Simulation summary

Crystal & Symmetry & Theory & Computed band gap [eV] \\
\hline
Ti6N2O & P-31m & PBEsol+DMFT & 0.00 \\